Calculated properties

WC run on ordered Li0.5K0.5Br [P4/mmm] finished: calculated band gap = 2.87 eV
DFT-PBEsol run on NiMoP2 [P63/mmc], +2.4% uniaxial strain along [0001] finished: calculated band gap = 0.00 eV
PBE0@PBE run on ordered In0.25Ga0.75S [P3m1] finished: calculated band gap = 2.78 eV
HSE06@PBE run on Sb8Se6Te5S, sheet, +1% biaxial strain in its plane finished: calculated band gap = 0.89 eV
DFT (LDA) run on AlB2-type NbB2 [P6/mmm], +2% uniaxial strain along [0001], other dimensions held finished: calculated band gap = 0.00 eV; vs experiment: unstrained NbB2 (AlB2 type, P6/mmm): band gap 0 eV (a metal, no gap)
PBE+D3 run on wurtzite gallium arsenide finished: calculated band gap = 0.31 eV; vs experiment: GaAs (cubic, F-43m): band gap 1.42 eV (direct)
PBEsol+D3(BJ) run on indium monosulfide [P6_3mc] finished: calculated band gap = 0.64 eV; vs experiment: InS (β, orthorhombic, Pnnm): band gap 2.07 eV (indirect)
PBEsol0 run on TiSO5 [Pnma], uniaxial strain ε = +2% along [010] finished: calculated band gap = 4.37 eV
DFT-PBEsol run on Pb2Cd3S4Se [Imm2], using the Pb2Zn3S4Se cell parameters finished: calculated band gap = 0.36 eV
PBE0 run on wurtzite MgSe [P63mc] finished: calculated band gap = 4.31 eV; vs experiment: MgSe (zinc blende, F-43m): band gap 4.05 eV (300 K)
r²SCAN+D3(BJ) run on Cd4Zn2S5Te [P3m1] finished: calculated band gap = 0.73 eV
HSEsol run on MgSc2C2 [P-6m2] finished: calculated band gap = 0.66 eV
HSE06@PBE run on ordered Sn0.2Si0.8C [P3m1] finished: calculated band gap = 1.69 eV
r²SCAN+rVV10 run on ordered W0.25Mo0.75Se2 [Pmm2] finished: calculated band gap = 0.99 eV
HSE06@PBE run on BeCd4Se2Te3 [Cm], +2% uniaxial deformation along [001], cell otherwise fixed finished: calculated band gap = 1.23 eV
rev-vdW-DF2 run on CrMnP2S6 [C2], (001)-plane biaxial strain: +1% finished: calculated band gap = 0.00 eV
LDA+U run on cuprous oxide [Pn-3m], 6 GPa finished: calculated band gap = 0.90 eV; vs experiment: Cu2O (Pn-3m) at ambient pressure: band gap 2.1 eV (298 K)
HSE06@PBE run on ordered Ge0.25Sn0.75O [P4mm] finished: calculated band gap = 1.21 eV
HSE06@PBE run on InGa2P3 [I-4m2], (110)-plane biaxial strain: +2.25%, cell clamped out of plane finished: calculated band gap = 1.67 eV
DFT-PBE run on molybdenum iron boride [P4/mbm], uniaxial strain ε = -1% along [100] finished: calculated band gap = 0.00 eV
DFT-PBE run on MgAlPO5 [P2_1/c], shear strain of +2.25% between the [010] and [001] directions finished: calculated band gap = 5.17 eV
PBE+D3 run on MgCdZnO3 [Cm], shear strain of +4.5% between the [010] and [001] directions finished: calculated band gap = 0.84 eV
HSE06@PBE run on alpha-cristobalite germanium dioxide [P4_12_12] finished: calculated band gap = 5.28 eV; vs experiment: GeO2 (rutile, P42/mnm): band gap 4.68 eV
GW (G₀W₀@PBE) run on yttrium niobate [P2_1] finished: calculated band gap = 4.13 eV; vs experiment: YNbO4 (C2/c): band gap 4.1 eV